Simulation summary

1. PtRuP8F24 (01-11) surface (R3m, no. 160): r2SCAN+rVV10 (remark: perhaps lowered by a distortion) E_surf 0.11 J/m2
2. In7SnCAs7S32 (P1, no. 1): r2SCAN+rVV10 G-modulus 13 GPa, elastic modulus (E) 32 GPa
3. SrRhGa4 (Pmma, no. 51): r2SCAN meta-GGA average volume per atom 19.4 A^3/atom
4. V3WRe3Os2Al (100) surface (I4/mmm, no. 139): r2SCAN meta-GGA E_surf 3.17 J/m2
5. Zr5In2C3H2 (P3m1): r2SCAN meta-GGA Wulff-shape surface energy Σγ_hkl A_hkl/ΣA_hkl 1.18 J/m2, dominant facet family's share of the equilibrium crystal shape (ECS) area 51 %, ECS flatness 2.02, particle elongation (Gibbs–Wulff construction) 1, sphericity of the Wulff shape 0.78, energy of formation for a particle 5 nanometres in size -0.657 eV atom⁻¹
6. In2Se3 (Cmc2_1, no. 36): r2SCAN meta-GGA computed band gap E_g 1.11 eV [experiment: In2Se3 (phase not stated): band gap 1.3 eV]
7. KMn2F5 (Cmmm, no. 65): r2SCAN+U G-modulus 22 GPa, elastic modulus (E) 59 GPa
8. Li2La3C (I4/mmm): r2SCAN meta-GGA computed band gap E_g 0.00 eV
9. monoclinic WO2 (P21/c), (11-2) surface: r2SCAN+U E_vac − E_VBM 5.08 eV
10. VCu5Sn2 (Pm, no. 6): HSE06 hybrid DFT (remark: the magnetic order is undecided) maximum on-site magnetic moment 2.58 Bohr magnetons, magnetic polarization J 0.00 T, energy by which FM order is favored over the best competing order -118 meV per magnetic atom
11. ZrPtAu (112) surface (I4mm, no. 107): r2SCAN meta-GGA E_surf 1.74 J/m2
12. MnGa6 (P21/m): r2SCAN meta-GGA ΔH_f 0.00 eV atom⁻¹